First-principles data

When La2O2CN2 (space group C2/m) is calculated with DFT (r2SCAN), the computed bandgap energy is 3.38 eV. We ran DFT (r2SCAN) on the (100) surface plane of Mg4Ca3Si4 (space group Immm) and found that its adsorption energy of intact H2 (r²SCAN) is -0.09 eV. When Ni2RbSe2 (space group I4/mmm) is calculated with DFT (PBE), the calculated density is 5.46 g/cc, the signed distance to the hull of all other phases (positive above) is 62 meV atom⁻¹, the E_coh per atom is 3.62 eV per atom and the Fermi-level density of states is 0.98 per eV per atom. We ran DFT (PBE) on the (101) surface plane of AlOs2B2 (space group I4/mmm) and found that its workfunction is 4.37 eV.